Computed values

formula & space group & method & result \\
\hline
Zr$_{4}$GaSi & P4/mcc & r2SCAN & absolute value of eQV_zz/h at the gallium nucleus 27.8 MHz; highest Ga NQR frequency 13.9 MHz; Si-site V$_{zz}$ 4.86 ×10²¹ V/m²; EFG asymmetry parameter η at the Si site 0.00 \\
Ra$_{2}$CuWO$_{6}$ & I4/mmm & r2SCAN & magnetic moment per atom 0.0 μ_B/atom \\